DFT results

According to rev-vdW-DF2, the band of the bend of CH bonded to two C and Hf (mixed with the C-C stretch of CH bonded to two C and Hf; the 3rd highest in wavenumber of 5 such; 2 modes per cell) at the reacting site before the step O-Hf(C5H5)(OH)2* + H2O → O-Hf(OH)3* + CpH (earlier: HfCp(NMe2)3 binds at O-H and loses NMe2 as HNMe2, then H2O replaces the grafted group's NMe2 with OH, releasing HNMe2 (twice)) on (101)-oriented alpha-cristobalite SiO2 with 4.9 Q3 Si-OH surface sites per nm² (cell area 1.6 nm²) (remark: not checked against measurements) has a per-cell infrared absorption intensity for light polarized normal to the surface of 5.5 km/mol. According to DFT-PBEsol, the band of the O-H stretch of weakly hydrogen-bonded OH bonded to Hf and three Mg (the lower in wavenumber of 2 such; one mode per cell) at the reacting site after the step O-H* + Hf(NMe2)4 → O-Hf(NMe2)3* + HNMe2 on MgO(111) covered with bridging OH at 13.1 per square nanometre (cell area 0.9 nm²) (remark: not checked against measurements; the product may have lower forms) has a per-cell infrared absorption intensity for light polarized normal to the surface of 0.4 km/mol. According to DFT-PBEsol, the band of the bend of OH bonded to Ga (the higher in wavenumber of 2 such; one mode per cell) at the reacting site before the step O-H* + WF6 → O-WF5* + HF on amorphous InGaZnO4 with 6.9 OH per nm² (1.2 nm² cell) (remark: not checked against measurements; one small patch, and a learned potential made the glass; rough, from few k-points) has a per-cell infrared absorption intensity summed over x and y in the surface plane of 94 km/mol. According to r2SCAN+rVV10, the band of the antisymmetric deformation of SiH3 bonded to Si (2 modes per cell) at the reacting site after the step SiH3CH3(g) → SiH3* + CH3* (at two bonded surface atoms (bare Si and bare Si)) on otherwise H-covered Si(110) (1.3 nm² cell) (remark: not checked against measurements; the product may have lower forms) has a per-cell infrared absorption intensity for light polarized normal to the surface of 2.2 km/mol. At the r2SCAN+rVV10 level, the band of the antisymmetric Ir-C stretch of CH2 bonded to two Ir (one mode per cell) at the reacting site after the step Me* → CH2* + H* (earlier: Me is adsorbed alone) on clean (111) surface of iridium (cell area 1.0 nm²) (remark: not checked against measurements; other bonds also changed, which the equation doesn't show; the product may have lower forms) shows a per-cell infrared absorption intensity for light polarized normal to the surface of 0.0 km/mol. At the DFT-PBEsol level, the band of the N-C stretch of CH2 bonded to C and N (mixed with the C-C stretch of CH3 bonded to C; the 3rd highest in wavenumber of 4 such; 2 modes per cell) at the reacting site after the step Hf(NEtMe)4 → Hf(NEtMe)3* + NEtMe* on bare β-Si3N4(0001) (1.5 nm² cell) (remark: not checked against measurements; the product may have lower forms; rough, from few k-points) shows a per-cell infrared absorption intensity summed over x and y in the surface plane of 53 km/mol. At the r2SCAN+rVV10 level, the band of the Mo-O stretch of O bonded to Mo (one mode per cell) at the reacting site after the step MoO2Cl* → MoO2* + Cl* (earlier: MoO2Cl2 dissociates at its bond to Cl) on pristine Ge(100) in the p(2×2) asymmetric-dimer structure (cell area 1.3 nm²) (remark: not checked against measurements; the product may have lower forms) shows a per-cell infrared absorption intensity for light polarized normal to the surface of 3.7 km/mol. At the DFT-PBEsol level, the band of the skeletal bend at Ru bonded to C and 9 Ru (mixed with the skeletal bend at CH bonded to two C, Pt and Ru; skeletal bend at C bonded to three C and Pt; one mode per cell) at the reacting site after the step Pt(MeCp)Me3 → C9H15Pt* + H* (Pt(MeCp)Me3 dissociates at a C-H bond of the ring's methyl) on clean (0001) surface of ruthenium (cell area 1.0 nm²) (remark: not checked against measurements; the product may have lower forms) shows a per-cell infrared absorption intensity for light polarized normal to the surface of 4.0 km/mol. At the rev-vdW-DF2 level, the band of the bend of OH bonded to two Hf (the 3rd highest in wavenumber of 7 such; one mode per cell) at the reacting site after the step O-HfCl3* + H2O → O-HfCl2(OH)* + HCl (earlier: HfCl4 binds at O-H and loses Cl as HCl) on amorphous HfO2 with 6.7 OH per nm² (1.2 nm² cell) (remark: not checked against measurements; one small patch, and a learned potential made the glass; the product may have lower forms) shows a per-cell infrared absorption intensity for light polarized normal to the surface of 2.7 km/mol. At the rev-vdW-DF2 level, the band of the bend of OH bonded to three La (the highest in wavenumber of 3 such; one mode per cell) at the reacting site before the step O-H* + MoO2Cl2 → O-MoO2Cl* + HCl on hydroxylated hexagonal La2O3(0001) with 10.0 × 10¹⁴ OH per cm² (cell area 1.2 nm²) (remark: not checked against measurements; one of several forms of this termination) shows a per-cell infrared absorption intensity for light polarized normal to the surface of 1.2 km/mol. At the DFT-PBEsol level, the band of the umbrella of CH3 bonded to Si (3 modes per cell) at the reacting site after the step SiMe3(NMe2) → SiMe3* + NMe2* on clean (100) surface of copper (cell area 1.0 nm²) (remark: not checked against measurements; the product may have lower forms) shows a per-cell infrared absorption intensity for light polarized normal to the surface of 2.4 km/mol. At the r2SCAN+rVV10 level, the band of the umbrella of CH3 bonded to C (mixed with the antisymmetric deformation of CH3 bonded to C; the higher in wavenumber of 2 such; one mode per cell) at the reacting site before the step Et* + H* → C2H6 (earlier: C2H6 dissociates at a bond to H) on clean (110) surface of molybdenum (cell area 1.1 nm²) (remark: not checked against measurements) shows a per-cell infrared absorption intensity for light polarized normal to the surface of 3.7 km/mol.